Simulation summary

Task: estimate the r²SCAN result for an O atom (bonded to 1 In, 2 Ga and 1 Zn; 3.51 Å from the defect) at interstitial H (charge -1; as H on metal; nearest metals In at 1.8 Å, Zn at 2.0 Å, Zn at 2.5 Å, Ga at 3.2 Å and Zn at 3.2 Å) in amorphous InGaZnO4 (cooled at 270 K/ps) (remark: such values missed their lab check; a learned potential made the glass; usually not the lowest form at this charge; includes a lasting rearrangement of the glass).
Answer: C_Q(¹⁷O) 2.79 MHz and asymmetry parameter of the nuclear quadrupole interaction 0.36

Task: estimate the r²SCAN result for an O atom (bonded to 3 In and 1 Zn; to 4 In without the defect; 1.55 Å from the defect) at an O vacancy (charge +2; the missing O was bonded to 3 In and 1 Zn; nearest metals Zn at 2.1 Å, In at 2.2 Å, In at 2.5 Å, In at 2.7 Å and Zn at 3.4 Å) in a-InZnO (In:Zn = 1:1) (remark: such values missed their lab check; a learned potential made the glass).
Answer: C_Q(¹⁷O) -2.22 MHz and asymmetry parameter of the nuclear quadrupole interaction 0.74

Q: What does LAK on r2SCAN geometries give for an O atom (bonded to 2 Ga and 2 Zn; 2.38 Å from the defect) at an O vacancy (charge 0; the missing O was bonded to 2 In, 1 Ga and 1 Zn; nearest metals Ga at 1.7 Å, In at 2.0 Å, In at 2.2 Å, Zn at 2.2 Å and Zn at 3.1 Å) in amorphous In-Ga-Zn oxide (In:Ga:Zn = 2:1:1) (remark: such values missed their lab check; a learned potential made the glass; it may ionize in a larger cell)?
A: The C_Q(¹⁷O) is 2.34 MHz.

Q: What does HSE06 on r2SCAN geometries give for an O atom (bonded to 2 In, 1 Ga and 1 Zn; 3.07 Å from the defect) at an O vacancy holding two H (charge +2; as one H on metal and a hydroxyl; the missing O was bonded to 3 In; nearest metals In at 2.1 Å, In at 2.5 Å, Zn at 2.8 Å, In at 2.9 Å and Zn at 3.4 Å) in amorphous In-Ga-Zn oxide (In:Ga:Zn = 4:2:3) (remark: such values missed their lab check; a learned potential made the glass)?
A: The C_Q(¹⁷O) is 2.78 MHz.

Q: What does LAK on r2SCAN geometries give for an O atom (bonded to 3 Ga; 3.10 Å from the defect) at an O vacancy (charge +2; the missing O was bonded to 2 Ga and 1 Zn; nearest metals Zn at 2.7 Å, Ga at 2.7 Å, Ga at 3.1 Å, Zn at 3.7 Å and Ga at 3.8 Å) in a-GaZnO (Ga:Zn = 1:1) (remark: such values missed their lab check; a learned potential made the glass; the sign means little, as η is near 1)?
A: The C_Q(¹⁷O) is -6.18 MHz.

Task: estimate the HSE06 on r2SCAN geometries result for an O atom (bonded to 3 In and 1 Zn; 2.89 Å from the defect) at an O vacancy holding two H (charge +2; as one H on metal and a hydroxyl; the missing O was bonded to 3 In and 1 Ga; nearest metals Ga at 1.7 Å, In at 2.3 Å, In at 2.6 Å, In at 2.9 Å and In at 3.3 Å) in a-In–Ga–Zn–O with cation ratio In:Ga:Zn = 3:1:1 (remark: such values missed their lab check; a learned potential made the glass).
Answer: C_Q(¹⁷O) 2.26 MHz

Q: What does LAK on r2SCAN geometries give for an O atom (bonded to 1 In, 1 Ga and 2 Zn; 3.13 Å from the defect) at an O vacancy (charge 0; the missing O was bonded to 1 Ga and 2 Zn; nearest metals Ga at 1.5 Å, Zn at 1.6 Å, Zn at 2.0 Å, Zn at 3.5 Å and Zn at 3.6 Å) in a-In–Ga–Zn–O with cation ratio In:Ga:Zn = 1:1:2 (remark: such values missed their lab check; a learned potential made the glass)?
A: The C_Q(¹⁷O) is 3.86 MHz.

Task: estimate the HSE06 on r2SCAN geometries result for an O atom (bonded to 4 Zn; 3.41 Å from the defect) at interstitial H (charge -1; as H on metal; nearest metals Zn at 1.6 Å, Zn at 1.9 Å, Zn at 2.4 Å, Zn at 2.4 Å and Zn at 2.9 Å) in a-InZnO (In:Zn = 1:5) (remark: such values missed their lab check; a learned potential made the glass; usually not the lowest form at this charge).
Answer: C_Q(¹⁷O) 2.28 MHz

Q: What does HSE06 on r2SCAN geometries give for an O atom (bonded to 1 In, 1 Ga and 2 Zn at 1.93 to 2.13 Å) in a-In–Ga–Zn–O with cation ratio In:Ga:Zn = 1:3:6 (non-defective cell, melt-quench realization 3) (remark: such values missed their lab check; a learned potential made the glass)?
A: The C_Q(¹⁷O) is 2.59 MHz.

Q: What does r²SCAN give for an O atom (bonded to 3 Ga; 2.94 Å from the defect) at an O vacancy (charge 0; the missing O was bonded to 3 Ga; nearest metals Ga at 1.6 Å, Ga at 1.6 Å, Ga at 1.9 Å, Ga at 3.4 Å and Ga at 3.5 Å) in a-Ga<sub>2</sub>O<sub>3</sub> (remark: such values missed their lab check; a learned potential made the glass; the sign means little, as η is near 1)?
A: The C_Q(¹⁷O) is 4.16 MHz and the asymmetry parameter of the nuclear quadrupole interaction is 0.91.

Task: estimate the HSE06 on r2SCAN geometries result for an O atom (bonded to 1 Ga and 3 Zn at 1.93 to 2.02 Å) in a-GaZnO (Ga:Zn = 1:2) (non-defective cell, melt-quench realization 1) (remark: such values missed their lab check; a learned potential made the glass).
Answer: C_Q(¹⁷O) 1.49 MHz

Q: What does HSE06 on r2SCAN geometries give for an O atom (bonded to 3 In; 3.40 Å from the defect) at an O vacancy holding one H (charge +1; as H on metal; the missing O was bonded to 3 In and 1 Zn; nearest metals In at 2.0 Å, Zn at 2.5 Å, In at 2.6 Å, In at 2.8 Å and In at 3.0 Å) in a-InZnO (In:Zn = 5:1) (remark: such values missed their lab check; a learned potential made the glass)?
A: The C_Q(¹⁷O) is 6.44 MHz.